## BiGaO2S in P4mm
MS1 results
orientationally averaged effective hole mass (harmonic average): 0.732 mₑ

## Ag2GeSiTe4 in Aem2
r2SCAN meta-GGA results
orientationally averaged effective hole mass (harmonic average): 0.533 mₑ
relative energy E<sub>rel</sub> (reference: Fmm2 ordering): 39.84 meV/atom